In6GaPAs6 (Imm2), +2.4% shear strain between [010] and [001]
functional: DFT-PBE
total energy per atom referenced to zero strain: 1.787 meV/atom
shear stress: 0.846 GPa